Simulation summary

Within DFT-PBEsol, Ge3SnTe4 (No. 12) (-0.8% uniaxial strain along [001]) is found to have an a-axis length of 14.08 angstrom, a lattice parameter b of 4.239 angstrom, a c lattice constant of 7.292 angstrom, a crystallographic density D_x of 6.561 g/cm^3, a mean NN distance of 2.949 angstrom and a d_min(Ge–first shell) of 2.923 angstrom.